Simulation summary

formula  case  method  remark  saddle-point energy with respect to the gaseous reactant [eV]
dissociation of adsorbed CH3CH2I into adsorbed CH2CH2I and H on C6H6-precovered Mo(110) (1.7 C6H6 per nm²)  surface cell area 1.75 nm²  optB88-vdW//rev-vdW-DF2  the same calculation in rev-vdW-DF2 missed its lab check on clean surfaces' barriers; any barrier to entering the layer is left out; the saddle is mainly another motion than the bond's breaking; a reactant or product has no intact minimum; further bonds break past the saddle  -1.33